{"formula": "rhombohedral SrSiF6", "sg": "R-3m, No. 166", "xc": "a calculation of Eu²⁺'s light (r2SCAN+U ΔSCF and a learned potential's force constants)", "Eu²⁺ emission bandwidth at room temperature [meV]": 279}